Calculated properties

Formula & Symmetry & System & Theory & Remark & Result \\
\hline
intermetallic MgPtPd$_{2}$ & P4/mmm, #123 & substitutional nickel on the palladium site (NiPd), 1 in 16 & DFT (PBEsol) & - & substitutional energy 0.49 eV \\
AlAsO$_{4}$ & Cmmm, #65 & substitutional nitrogen on the oxygen site (NO) (next to 2 Al and 1 As), 1 in 32 & DFT (PBEsol) & - & net magnetic moment of the simulation cell (spin only) 1 μB; max. atomic spin moment m$_{s}$ 0.602 μB \\
UNi5 & F-43m & - & DFT-LDA & - & calculated highest occupied to lowest unoccupied eigenvalue gap 0.000 eV \\
intermetallic Mo$_{2}$Ru$_{3}$Ni (11$\bar{2}$0) surface & P3m1, #156 & 8.1 Å film & DFT (PBEsol) & - & WF 4.32 eV \\
TiSiGe & Pm, #6 & - & WC & doubtful: the average over energy may be far from the value at the Fermi level itself, and can even change the other way & density of states within about 0.4 eV of the Fermi energy 0.337 states/eV per atom \\
intermetallic Zn$_{4}$Al$_{3}$ (0001) surface & P6$_{3}$/m, #176 & 9.2 Å film & r2SCAN meta-GGA & - & γ$_{surf}$ 0.57 J/m² \\
DyS (dysprosium sulfide) & Fm$\bar{3}$m, #225 & (110) slab, 3.9 Å film & BEEF-vdW & not the ground state & density of states within about 0.2 eV of the Fermi energy 3.329 states/eV per atom; spin polarisation of the electronic states near the Fermi level -83.26 %; max. atomic spin moment m$_{s}$ 4.263 μB \\
intermetallic MgLaPt$_{4}$Al$_{2}$ & R$\bar{3}$m, #166 & substitutional cadmium on the aluminum site (CdAl), 1 in 8 & MACE-MPA-0 (machine-learned potential) & - & substitutional energy 1.41 eV \\